crystal & symmetry & method & cell volume per atom [Å^3/atom] \\
\hline
Co$_5$Ga$_4$Al & P4/mmm & DFT-PBEsol & 11 \\